Simulation summary

Sc2OSSe (P63mc) by SevenNet-0 (machine-learned potential) -> minimum optical phonon frequency ω_min at the Γ point (imaginary modes negative) 42.50 cm^-1
trigonal Sn6CuAu5 (P-3m1) by MACE-MPA-0 (machine-learned potential) -> minimum optical phonon frequency ω_min at the Γ point (imaginary modes negative) 24.33 cm^-1